A Cr substitutional on Zr (Cr_{Zr}) in monoclinic ZrO₂ in P2₁/c (charge -1, spin 3/2, about C1 symmetry, nucleus: Cr with 6 O at 1.93 to 2.23 Å, part of the defect and with the most spin) was studied in DD-PBE0 on HSE06 geometries (remark: transition-metal guests' couplings missed their lab check; the orbital term is left out, and may be large), where its ⁵³Cr isotropic hyperfine parameter a equals 31.2 MHz and its axial part (A∥ − A_iso)/2 of the ⁵³Cr hyperfine tensor equals -1.23 MHz.